## β-Ga2O3, H_i-Li_Ga associate, Ga site with O coordination number 4 and average bond distance 1.84 Å, supercell moment 1 μB for charge +2, 2 μB for charge +1
DFT-HSE06 results
remark: the same atoms are lower as another defect; the carrier changes its orbital on the way; from an extrapolated curve; such barriers missed their lab check, and real ones can be far lower
E_b,n (classical, CC diagram, q = +2 before capture): 0.03 eV

## diamond cubic Si in Fd-3m, In on Si's site next to Pt on Si's site, net spin 1 μB at charge 0 and 0 μB at charge -1
DD-r2SCAN results
remark: from an extrapolated curve; such barriers missed their lab check, and real ones can be far lower
E_b,n (classical, CC diagram, q = 0 before capture): 0.11 eV

## 4H-SiC in P63mc, V_Si-N_C associate, at the h site of C and the k site of Si, spin moment 2 μB in charge state -1 and 1 μB in charge state -2
DD-r2SCAN results
remark: from an extrapolated curve; such barriers missed their lab check, and real ones can be far lower
E_b,n (classical, CC diagram, q = -1 before capture): 0.41 eV

## monoclinic ZrO2, point defect Cu_Zr, spin-polarized, total moment 3 μB at charge state +2 and 2 μB at charge state +1
HISS results
remark: the same atoms are lower as another defect; the spin is unsure; the host also self-traps holes; from an extrapolated curve; such barriers missed their lab check, and real ones can be far lower
ΔE_b for hole capture, q = +1 (classical, from potential energy curves along the configuration coordinate): 0.06 eV
Marcus activation energy for hole capture by the defect in charge state +1: 0.07 eV

## alpha-quartz SiO2 in P3221, F_i-Hf_Si associate, M_tot = 0 μ_B at q = +1, M_tot = 1 μ_B at q = 0, metastable state at q = 0
DD-r2SCAN results
remark: it has rearranged away from the named sites; the same atoms are lower as another defect; a lower electronic state was found; one vibration describes it poorly; such barriers missed their lab check, and real ones can be far lower
ΔE_b for hole capture, q = 0 (classical, from potential energy curves along the configuration coordinate): 0.58 eV

## monoclinic HfO2 in P21/c, H_i-Ti_Hf associate, M_tot = 0 μ_B at q = +1, M_tot = 1 μ_B at q = 0, metastable state at q = +1
DFT-r2SCAN results
remark: such barriers missed their lab check, and real ones can be far lower
E_b,n (classical, CC diagram, q = +1 before capture): 0.19 eV
E_b (Marcus), electron capture, q = +1: 0.17 eV

## zircon-type HfSiO4, point defect Ni_Hf, spin-polarized, total moment 2 μB at charge state -2 and 1 μB at charge state -3
DD-r2SCAN results
remark: the carrier changes its orbital on the way; such barriers missed their lab check, and real ones can be far lower
E_b,n (classical, CC diagram, q = -2 before capture): 0.05 eV
E_b (Marcus), electron capture, q = -2: 0.04 eV

## beta-Si3N4, O_N-B_Si associate, nitrogen site having 3 silicon neighbours, mean distance 1.74 Å, excess of spin-up over spin-down worth 1 μB at charge -1 and 0 μB at charge -2, charge -1 relaxed to a metastable form
HISS results
remark: one charge is never the lowest (negative U); the pair isn't bound at some charges; from an extrapolated curve; such barriers missed their lab check, and real ones can be far lower
ΔE_b for hole capture, q = -2 (classical, from potential energy curves along the configuration coordinate): 1.60 eV